First-principles data

1. V2WPN [Cmcm, #63]: r2SCAN net magnetic moment μ 0.00 μ_B/atom
2. K3BiSe3 [R3m, #160]: PBE net magnetic moment μ 0.00 μ_B/atom
3. Cu4FeCr3O8 [R-3m, #166]: r2SCAN+U net magnetic moment μ 0.25 μ_B/atom
4. EuBi2 [Cmcm, #63]: r2SCAN net magnetic moment μ 0.00 μ_B/atom
5. NaLuO2 [Fd-3m, #227]: r2SCAN+rVV10 net magnetic moment μ 0.00 μ_B/atom
6. K3AgS2 [Ibam, #72]: r2SCAN net magnetic moment μ 0.00 μ_B/atom
7. Cs2PdI6 [I4/mmm, #139]: r2SCAN net magnetic moment μ 0.00 μ_B/atom
8. CaBe(OH)4 [I4_1/a, #88]: r2SCAN+rVV10 net magnetic moment μ 0.00 μ_B/atom
9. HfSeS [R3m, #160]: PBE net magnetic moment μ 0.00 μ_B/atom
10. Cs2CaTe2 [Ibam]: r2SCAN net magnetic moment μ 0.00 μ_B/atom
11. LaFe3Ni2 [P6/mmm]: r2SCAN net magnetic moment μ 1.44 μ_B/atom
12. VIrSb [F-43m]: r2SCAN net magnetic moment μ 0.00 μ_B/atom
13. rock-salt SnTe [Fm-3m]: PBE net magnetic moment μ 0.00 μ_B/atom
14. BaPtCl6 [F-43m, #216]: r2SCAN net magnetic moment μ 0.00 μ_B/atom
15. Sm2Mg3Tl [R-3m]: r2SCAN (remark: 4f moments left out) net magnetic moment μ 0.00 μ_B/atom
16. ZnCl2 [R-3m, #166]: r2SCAN+rVV10 net magnetic moment μ 0.00 μ_B/atom
17. Ni2Al2O5 [C2/m, #12]: r2SCAN net magnetic moment μ 0.00 μ_B/atom
18. Pb2CdF6 [Immm]: HSE06 net magnetic moment μ 0.00 μ_B/atom
19. Li2YCo3O8 [R-3m, #166]: r2SCAN (remark: the magnetic order is undecided) net magnetic moment μ 0.14 μ_B/atom
20. SrSO4 [P21/m]: PBE net magnetic moment μ 0.00 μ_B/atom
21. YCu3Se3 [R-3, #148]: HSE06 net magnetic moment μ 0.00 μ_B/atom
22. MoO2(SeO3) [P2_1/c, #14]: r2SCAN+U net magnetic moment μ 0.00 μ_B/atom
23. vacancy-ordered double perovskite Cs2HfI6: HSEsol net magnetic moment μ 0.00 μ_B/atom
24. Ti6AlGeH2 [Fm-3m]: r2SCAN (remark: the magnetic order is undecided) net magnetic moment μ 0.00 μ_B/atom